We ran SevenNet-0 (machine-learned potential) on barium lead zirconium oxide (BaPbZr₂O₆) (space group Pmm2, No. 25) (+3% (001) biaxial strain) and found that its E(ε) − E(0) is 20.35 meV per atom and its mean in-plane stress σ_∥ (positive = tensile) is 6.873 GPa.